{"formula": "a-In–Ga–Zn–O with cation ratio In:Ga:Zn = 1:1:4", "case": "O atom (bonded to 2 In, 1 Ga and 1 Zn; 3.88 Å from the defect) at an O vacancy with one H 3.0 Å away (charge -1; as H on metal; the missing O was bonded to 1 In and 2 Zn; the metals nearest to the vacant site are In at 1.5 Å, Zn at 1.7 Å, Zn at 2.6 Å, Ga at 3.1 Å and Zn at 3.1 Å)", "xc": "DFT-r2SCAN", "remark": "such values missed their lab check; a learned potential made the glass; metals trap two of the electrons, and in HSE06 such forms are almost never as stable as charge +1; the sign means little, as η is near 1", "quadrupole coupling C_Q of ¹⁷O [MHz]": 2.82, "field-gradient asymmetry η": 0.95}
{"formula": "amorphous In-Ga oxide (In:Ga = 1:2)", "case": "O atom (bonded to 1 In and 2 Ga; to 2 In and 2 Ga without the defect; 3.15 Å from the defect) at interstitial H (charge +1; as a hydroxyl; nearest metals Ga at 2.3 Å, Ga at 2.4 Å, In at 2.8 Å, Ga at 3.0 Å and Ga at 3.0 Å)", "xc": "DFT-r2SCAN", "remark": "such values missed their lab check; a learned potential made the glass", "quadrupole coupling C_Q of ¹⁷O [MHz]": 4.53, "field-gradient asymmetry η": 0.65}
{"formula": "amorphous InGaZnO4 generated with a cooling rate of 3 K/ps", "case": "O atom (bonded to 1 In, 1 Ga and 1 Zn; 3.12 Å from the defect) at an O vacancy (charge +2; the missing O was bonded to 2 Ga and 2 Zn; nearest metals Ga at 2.1 Å, Zn at 2.2 Å, Zn at 2.3 Å, Ga at 2.4 Å and In at 3.4 Å)", "xc": "DFT-r2SCAN", "remark": "such values missed their lab check; a learned potential made the glass", "quadrupole coupling C_Q of ¹⁷O [MHz]": 4.91, "field-gradient asymmetry η": 0.62}
{"formula": "a-In–Ga–Zn–O with cation ratio In:Ga:Zn = 1:4:1", "case": "O atom (bonded to 1 In and 2 Ga; 3.48 Å from the defect) at interstitial H (charge -1; as a hydroxyl; nearest metals Ga at 2.4 Å, In at 2.7 Å, Ga at 3.0 Å, Ga at 3.3 Å and Ga at 3.4 Å)", "xc": "LAK on r2SCAN geometries", "remark": "such values missed their lab check; a learned potential made the glass; metals trap two of the electrons, and in HSE06 such forms are almost never as stable as charge +1; includes a lasting rearrangement of the glass", "quadrupole coupling C_Q of ¹⁷O [MHz]": 5.44}
{"formula": "In-Ga-O in the amorphous phase (In:Ga at. ratio 1:1)", "case": "O atom (bonded to 2 In and 1 Ga; 3.65 Å from the defect) at interstitial H (charge +1; as a hydroxyl; nearest metals Ga at 2.3 Å, Ga at 2.4 Å, Ga at 2.7 Å, Ga at 2.8 Å and In at 2.9 Å)", "xc": "LAK on r2SCAN geometries", "remark": "such values missed their lab check; a learned potential made the glass", "quadrupole coupling C_Q of ¹⁷O [MHz]": 3.61}
{"formula": "a-In–Ga–Zn–O with cation ratio In:Ga:Zn = 2:1:2", "case": "O atom (bonded to 3 In and 1 Zn; 3.86 Å from the defect) at interstitial H (charge -1; as H on metal; nearest metals Zn at 1.6 Å, Ga at 2.9 Å, In at 3.0 Å, Zn at 3.0 Å and In at 3.5 Å)", "xc": "LAK on r2SCAN geometries", "remark": "such values missed their lab check; a learned potential made the glass; usually not the lowest form at this charge", "quadrupole coupling C_Q of ¹⁷O [MHz]": 2.27}
{"formula": "a-In–Ga–Zn–O with cation ratio In:Ga:Zn = 2:1:1", "case": "O atom (bonded to 2 In and 1 Ga; 2.39 Å from the defect) at an O vacancy (charge +2; the missing O was bonded to 2 Ga and 1 Zn; nearest metals Ga at 1.8 Å, Zn at 1.9 Å, Ga at 2.7 Å, Ga at 2.7 Å and Ga at 3.4 Å)", "xc": "HSE06 on r2SCAN geometries", "remark": "such values missed their lab check; a learned potential made the glass", "quadrupole coupling C_Q of ¹⁷O [MHz]": 5.21}
{"formula": "Ga-Zn-O in the amorphous phase (Ga:Zn at. ratio 2:1)", "case": "O atom (bonded to 2 Ga and 1 Zn at 1.81 to 1.95 Å) (the lower in coupling of 2 such), pristine structure from quench run 7", "xc": "LAK on r2SCAN geometries", "remark": "such values missed their lab check; a learned potential made the glass", "quadrupole coupling C_Q of ¹⁷O [MHz]": 4.38}
{"formula": "In-Zn-O in the amorphous phase (In:Zn at. ratio 1:3)", "case": "O atom (bonded to 3 In; 2.98 Å from the defect) at interstitial H (charge +1; as a hydroxyl; nearest metals Zn at 2.4 Å, Zn at 2.5 Å, In at 2.6 Å, In at 2.7 Å and In at 2.7 Å)", "xc": "DFT-r2SCAN", "remark": "such values missed their lab check; a learned potential made the glass", "quadrupole coupling C_Q of ¹⁷O [MHz]": 4.67, "field-gradient asymmetry η": 0.47}
{"formula": "In-Ga-O in the amorphous phase (In:Ga at. ratio 1:5)", "case": "O atom (bonded to 1 In and 2 Ga; 3.99 Å from the defect) at interstitial H (charge -1; as H on metal; nearest metals Ga at 1.6 Å, Ga at 1.9 Å, Ga at 2.6 Å, Ga at 2.9 Å and Ga at 3.0 Å)", "xc": "DFT-r2SCAN", "remark": "such values missed their lab check; a learned potential made the glass; usually not the lowest form at this charge", "quadrupole coupling C_Q of ¹⁷O [MHz]": 4.36, "field-gradient asymmetry η": 0.56}
{"formula": "amorphous In-Ga-Zn oxide (In:Ga:Zn = 3:1:1)", "case": "O atom (bonded to 1 In, 1 Ga and 2 Zn; to 1 In, 1 Ga and 1 Zn without the defect; 2.37 Å from the defect) at an O vacancy holding one H (charge +1; as H on metal; the missing O was bonded to 2 In, 1 Ga and 1 Zn; nearest metals Ga at 1.8 Å, Zn at 2.3 Å, In at 2.6 Å, In at 2.9 Å and In at 3.1 Å)", "xc": "DFT-r2SCAN", "remark": "such values missed their lab check; a learned potential made the glass", "quadrupole coupling C_Q of ¹⁷O [MHz]": 3.29, "field-gradient asymmetry η": 0.35}
{"formula": "a-In–Ga–Zn–O with cation ratio In:Ga:Zn = 5:1:3", "case": "O atom (bonded to 2 In and 2 Zn; 3.07 Å from the defect) at an O vacancy holding one H (charge +1; as H on metal; the missing O was bonded to 3 In and 1 Zn; nearest metals Zn at 1.9 Å, In at 2.1 Å, In at 2.2 Å, In at 2.8 Å and Zn at 3.0 Å)", "xc": "DFT-r2SCAN", "remark": "such values missed their lab check; a learned potential made the glass", "quadrupole coupling C_Q of ¹⁷O [MHz]": 1.99, "field-gradient asymmetry η": 0.81}
{"formula": "Ga-Zn-O in the amorphous phase (Ga:Zn at. ratio 1:5)", "case": "O atom (bonded to 2 Ga and 1 Zn; to 2 Ga and 2 Zn without the defect; 2.92 Å from the defect) at an O vacancy holding one H (charge +1; as H on metal; the missing O was bonded to 2 Ga and 1 Zn; nearest metals Ga at 1.7 Å, Zn at 2.0 Å, Ga at 2.9 Å, Zn at 3.1 Å and Ga at 3.4 Å)", "xc": "LAK on r2SCAN geometries", "remark": "such values missed their lab check; a learned potential made the glass; the sign means little, as η is near 1", "quadrupole coupling C_Q of ¹⁷O [MHz]": -3.92}
{"formula": "In-Zn-O in the amorphous phase (In:Zn at. ratio 2:1)", "case": "O atom (bonded to 3 In at 2.08 to 2.17 Å), pristine structure from quench run 7", "xc": "r2SCAN with semicore states", "remark": "such values missed their lab check; a learned potential made the glass", "quadrupole coupling C_Q of ¹⁷O [MHz]": 5.54}
{"formula": "a-In–Ga–Zn–O with cation ratio In:Ga:Zn = 1:3:6", "case": "O atom (bonded to 1 Ga and 3 Zn; 3.39 Å from the defect) at an O vacancy holding one H (charge -1; as H on metal; the missing O was bonded to 4 Zn; nearest metals Zn at 1.6 Å, Zn at 1.8 Å, Zn at 1.8 Å, Zn at 2.3 Å and Zn at 3.1 Å)", "xc": "LAK on r2SCAN geometries", "remark": "such values missed their lab check; a learned potential made the glass; metals trap two of the electrons, and in HSE06 such forms are almost never as stable as charge +1", "quadrupole coupling C_Q of ¹⁷O [MHz]": 2.41}
{"formula": "In-Zn-O in the amorphous phase (In:Zn at. ratio 1:5)", "case": "O atom (bonded to 4 Zn; 3.65 Å from the defect) at an O vacancy (charge +2; the missing O was bonded to 4 Zn; nearest metals Zn at 1.7 Å, Zn at 2.4 Å, Zn at 2.7 Å, Zn at 2.9 Å and In at 3.1 Å)", "xc": "LAK on r2SCAN geometries", "remark": "such values missed their lab check; a learned potential made the glass; includes a lasting rearrangement of the glass; the sign means little, as η is near 1", "quadrupole coupling C_Q of ¹⁷O [MHz]": 1.56}